Compound  Space group  Theory  Result
Hg2OS  #1  r2SCAN+rVV10  volumetric mass density 8.66 g/cm^3; energy relative to competing phases 41 meV per atom; atomization energy per atom 2.37 eV per atom
DyFeC  #131  r²SCAN  volumetric mass density 8.05 g/cm^3; energy relative to competing phases 24 meV per atom; DOS at the Fermi level 0.10 per eV per atom
Li3In2Se4F  #166  r²SCAN  volumetric mass density 4.48 g/cm^3; energy relative to competing phases 151 meV per atom; atomization energy per atom 3.38 eV per atom
Zr2TiC3  #164  r²SCAN  volumetric mass density 6.09 g/cm^3; energy relative to competing phases 56 meV per atom; atomization energy per atom 7.42 eV per atom; DOS at the Fermi level 0.13 per eV per atom